elementary step RuOF4* → RuF4* + O* on C2H5-covered Ru(0001) with 4.9 preadsorbed C2H5 per nm², A = 1.02 nm² by optB88-vdW//rev-vdW-DF2 (remark: the same calculation in rev-vdW-DF2 missed its lab check on clean surfaces' barriers; the layer has a lower arrangement that the search missed; the saddle has no imaginary mode on a rigid slab; the search may have missed a lower arrangement of the layer; any barrier to entering the layer is left out) -> energy of the transition state relative to the gas-phase reactant -4.73 eV
hydroxylated m-HfO2(001) with 7.6 bridging OH/nm², band of the Mo-O stretch of O bonded to Hf and Mo (one mode per cell) at the reacting site before the step O-H* + O-MoO2Cl* → (O)2MoO2* + HCl (earlier: MoO2Cl2 binds at O-H and loses Cl as HCl), simulation cell of 1.1 nm² by rev-vdW-DF2 (remark: not checked against measurements) -> infrared intensity (per cell, field normal to the surface) 18 km/mol
volume diffusion of ruthenium in rhodium by r²SCAN (remark: this method missed its lab check; not relaxed in its magnetic state) -> energy of the pair of substitutional Ru and a vacancy on Rh sites above the most stable state of Ru there 1.79 eV
splitting of surface-bound NH3 into adsorbed NH2 and one hydrogen adatom on the silicon-terminated (10-12) face of NbSi2 precovered with 5.9 nitrogen atoms per square nanometer, A = 1.53 nm² by optB88-vdW//rev-vdW-DF2 (remark: the same calculation in rev-vdW-DF2 missed its lab check on clean surfaces' barriers; the layer has a lower arrangement that the search missed; the surface itself rearranges; counts from the reactant's rearranged layer; the top may be too high, as its layer is in a higher form than the reactant's; any barrier to entering the layer is left out) -> energy of the transition state relative to the gas-phase reactant 0.09 eV
amorphous Ga-Zn oxide (Ga:Zn = 1:2), Zn atom (bonded to 4 O; 2.55 Å from the defect) at interstitial H (charge +1; as a hydroxyl; nearest metals Ga at 2.4 Å, Zn at 2.5 Å, Zn at 2.5 Å, Zn at 2.7 Å and Zn at 2.7 Å) by r²SCAN (remark: not checked against measurements; a learned potential made the glass; includes a lasting rearrangement of the glass; without the cell's charged background, about 0.2 eV higher per unit of positive charge; with the core hole its sign may differ) -> initial-state Zn 1s binding-energy shift (relative to its element's mean in the defect-free film) 0.62 eV, initial-state Zn 1s binding-energy shift (relative to the same atom without the defect) -0.09 eV
anatase TiO2 with 4 Ti replaced by Sb and 1 Ti vacancy per 12 f.u., space group P1, fully optimized lattice, most stable atomic arrangement found, axes referred to ideal anatase with a ≤ b by PBEsol on r²SCAN+rVV10 geometries (remark: not checked against measurements) -> mean Born effective charge of O along a -2.49 e, mean Born effective charge of O along b -2.51 e, mean Born effective charge of O along c -2.29 e
an adatom of Ni on free-standing monolayer GeS (puckered) by r²SCAN+rVV10 + SOC (remark: the same atoms are lower as another defect; such values missed their lab check) -> transition level above valence band (+1/0) 0.16 eV, transition level below conduction band (+1/0) 1.80 eV, transition level relative to the vacuum level (+1/0) -5.18 eV, transition level above valence band (0/-1) 1.49 eV, transition level below conduction band (0/-1) 0.47 eV, transition level relative to the vacuum level (0/-1) -3.85 eV
aqueous Ge–Ge bond scission in the Ge model cluster Ge(OH)2F–GeH3 by HF, 3 additional explicit H₂O, etchant at 1 mol L⁻¹, associative reaction path by ωB97M-V/C-PCM//B3LYP-D4 (remark: this method missed its lab check; in ωB97M-V/SMD it lies below a neighboring minimum, so is no barrier from that side) -> Gibbs energy of the third transition state relative to the separated reactants (2 H transfers, 25 °C) 168.9 kJ/mol
Al3Nb in I4/mmm, Y_Al, lowest-energy inequivalent site, rich limits bounded by the elemental phases or spontaneous vacancy formation, competing compounds not considered by PBEsol on r²SCAN geometries (remark: not checked against measurements) -> solution energy (Nb-rich, Y from bulk Y) 1.09 eV, solution energy (Al-rich, Y from bulk Y) 1.66 eV
Ti2AlN in P63/mmc, B trapped at a vacancy of Al, B next to 6 Al and 6 Ti, including the vacancy's formation, B taken from α-rhombohedral B, removed Al referred to the pure element by RPBE on rescaled r²SCAN geometries (remark: not checked against measurements) -> solution energy (without zero-point energy) 2.21 eV
reaction MoO2(acac)2* → MoO2(acac)* + acac* on Mo(110) precovered with 24.0 B per nm², 1.75 nm² cell, acac: acetylacetonate by rev-vdW-DF2 (remark: this method missed its lab check on clean surfaces' barriers; a ligand has nearly left the adsorbed molecule; the search may have missed a lower arrangement of the layer; the saddle is mainly another motion than the bond's breaking) -> activation barrier from the adsorbed reactant 1.21 eV
substitutional Cl at a non-bridging O site bonded to one Hf, near the interface of amorphous HfO2 on single-layer WS2, 2.0 angstroms inside the HfO2 (amorphous) from interface 1 by HSE06+D3(BJ) (remark: one site in one model) -> net spin moment (charge state 0) 0.00 μB, length of the Cl atom's shortest bond, to Hf (charge state 0) 2.378 Å, intrinsic atomic orbital (IAO) charge of the Cl atom (charge state 0) -0.39 e
amorphous In-Ga-Zn oxide (In:Ga:Zn = 2:1:1), O atom (bonded to 2 In, 1 Ga and 1 Zn; 3.03 Å from the defect) at an O vacancy holding one H (charge -1; as H on metal; the missing O was bonded to 1 In, 1 Ga and 1 Zn; nearest metals Ga at 1.5 Å, In at 1.8 Å, Zn at 2.1 Å, In at 3.6 Å and In at 3.6 Å) by LAK on r²SCAN geometries (remark: such values missed their lab check; a learned potential made the glass; it may ionize in a larger cell; metals trap two of the electrons, and in HSE06 such forms are almost never as stable as charge +1) -> quadrupole coupling C_Q of ¹⁷O -0.51 MHz
WF6 on F/H-terminated GaN(10-10) (one F atop every surface Ga, one H atop every surface N), molecularly adsorbed at 1.01 per nm² by ωB97M-V//r²SCAN+rVV10 (remark: not checked against measurements) -> adsorption energy (negative if bound) -0.47 eV
gaseous SeMe(NEt2), name: (diethylamido)(methyl)selenium by CCSD(T)//ωB97X-D3(BJ) (remark: not checked against measurements; the ion is at best metastable) -> adiabatic ionization energy 7.20 eV
splitting of chemisorbed AlF2I into adsorbed AlFI and a fluorine adatom on Al-terminated Ni2Al3(10-11) by r²SCAN+rVV10//rev-vdW-DF2 (remark: this method puts whole depositions too far uphill) -> reaction energy (each species adsorbed separately) 0.46 eV